TiVW$_6$ (P4/mmm, No. 123)
functional: r2SCAN+SOC
remark: doubtful: the average over energy may be far from the value at the Fermi level itself, and can even change the other way
mean density of states in a window of roughly ±0.2 eV centred on E$_F$: 0.567 states/eV per atom

BaCuSn (P-6m2, No. 187), at the lattice parameters of BaAuSn
functional: WC
mean density of states in a window of roughly ±0.2 eV centred on E$_F$: 0.761 states/eV per atom
mean Fermi velocity ⟨v$_F$⟩: 3.798 10⁵ m/s

HfV$_5$Sn$_2$ (P-4m2, No. 115)
functional: MS-B86bl
mean density of states in a window of roughly ±0.2 eV centred on E$_F$: 1.190 states/eV per atom

Zr2Co2Ag (Immm), -0.75% biaxial strain in the (001) plane
functional: GGA-PBEsol
mean density of states in a window of roughly ±0.2 eV centred on E$_F$: 0.907 states/eV per atom
largest on-site spin moment: 0.000 Bohr magnetons
energy relative to the unstrained structure: 1.135 meV/atom
avg. in-plane stress (+ = tension): -1.714 GPa
spin polarisation in the vicinity of the Fermi level: -2.43 %

HfZr3CN3 (Pmm2)
functional: HSE03
remark: doubtful: the k-mesh, or the interpolation on it, may be too coarse
mean density of states in a window of roughly ±0.2 eV centred on E$_F$: 0.268 states/eV per atom

NbMoCu (P4/nmm, No. 129)
functional: HSE
mean density of states in a window of roughly ±0.2 eV centred on E$_F$: 0.535 states/eV per atom

Sc$_4$SbS$_4$ (I4/m, No. 87)
functional: optB86b-vdW
mean density of states in a window of roughly ±0.2 eV centred on E$_F$: 0.295 states/eV per atom

Zr$_2$TiAu (P4/mmm, No. 123)
functional: r²SCAN
mean density of states in a window of roughly ±0.2 eV centred on E$_F$: 0.858 states/eV per atom
mean Fermi velocity ⟨v$_F$⟩: 2.627 10⁵ m/s
G$_{VRH}$: 45.21 GPa
Hill-averaged Young's modulus: 120.5 GPa
C$_{11}$: 183.7 GPa
C$_{12}$: 64.63 GPa

NbVB$_8$ (C2/m, No. 12), under 12 GPa pressure
functional: r²SCAN
mean density of states in a window of roughly ±0.2 eV centred on E$_F$: 0.292 states/eV per atom

AgNi$_2$VS$_4$ (P-42m, No. 111)
functional: OFR2
mean density of states in a window of roughly ±0.2 eV centred on E$_F$: 0.646 states/eV per atom
spin polarisation in the vicinity of the Fermi level: -79.70 %
largest on-site spin moment: 0.637 Bohr magnetons

TiRh2Zn (Fm-3m)
functional: WC
mean density of states in a window of roughly ±0.2 eV centred on E$_F$: 0.163 states/eV per atom
mean Fermi velocity ⟨v$_F$⟩: 4.477 10⁵ m/s

HfRuCoZn (F-43m, No. 216)
functional: DFT-LDA
mean density of states in a window of roughly ±0.2 eV centred on E$_F$: 0.940 states/eV per atom
mean Fermi velocity ⟨v$_F$⟩: 2.902 10⁵ m/s

V$_2$CO (I4$_1$/amd, No. 141), at the lattice parameters of Ti$_2$CO
functional: GGA-PBEsol
mean density of states in a window of roughly ±0.2 eV centred on E$_F$: 0.944 states/eV per atom

Ti$_2$Ru (P-3m1, No. 164)
functional: MS-B86bl
mean density of states in a window of roughly ±0.2 eV centred on E$_F$: 0.649 states/eV per atom
spin polarisation in the vicinity of the Fermi level: 3.82 %
largest on-site spin moment: 1.158 Bohr magnetons

Ru$_2$W$_2$CN (I-4m2, No. 119)
functional: HSE
mean density of states in a window of roughly ±0.2 eV centred on E$_F$: 0.694 states/eV per atom

TiNiCuIn (F-43m)
functional: DFT-LDA
mean density of states in a window of roughly ±0.2 eV centred on E$_F$: 0.488 states/eV per atom
mean Fermi velocity ⟨v$_F$⟩: 3.260 10⁵ m/s

Zr$_4$AuCu (I422, No. 97)
functional: WC
mean density of states in a window of roughly ±0.2 eV centred on E$_F$: 1.358 states/eV per atom

rock-salt HfC (Fm-3m), +2% biaxial strain in the (111) plane
functional: HSE
mean density of states in a window of roughly ±0.2 eV centred on E$_F$: 0.102 states/eV per atom
energy relative to the unstrained structure: 16.95 meV/atom
avg. in-plane stress (+ = tension): 10.66 GPa

RuRhAu$_2$ (I-4m2, No. 119)
functional: DFT-LDA
mean density of states in a window of roughly ±0.2 eV centred on E$_F$: 1.439 states/eV per atom
mean Fermi velocity ⟨v$_F$⟩: 2.241 10⁵ m/s
G$_{VRH}$: 69.66 GPa
Hill-averaged Young's modulus: 191.4 GPa
C$_{11}$: 304.0 GPa
C$_{12}$: 234.6 GPa

Ti$_3$AgGa$_2$ (P4/mmm, No. 123)
functional: r²SCAN
mean density of states in a window of roughly ±0.2 eV centred on E$_F$: 0.851 states/eV per atom

V$_2$TiSiC$_4$ (P3m1, No. 156)
functional: DFT-LDA
mean density of states in a window of roughly ±0.2 eV centred on E$_F$: 0.540 states/eV per atom

TiNbNi$_2$Zn$_2$ (P-3m1, No. 164), uniaxial strain ∥ [1-100]: +2%, transverse dimensions constant
functional: optB88-vdW
mean density of states in a window of roughly ±0.2 eV centred on E$_F$: 0.481 states/eV per atom

LaTaSi (P4/nmm, No. 129)
functional: rev-vdW-DF2
remark: doubtful
mean density of states in a window of roughly ±0.2 eV centred on E$_F$: 0.643 states/eV per atom

Mg$_3$AuZn$_2$ (P4/mmm, No. 123)
functional: r2SCAN+D3(BJ)+SOC
mean density of states in a window of roughly ±0.2 eV centred on E$_F$: 0.268 states/eV per atom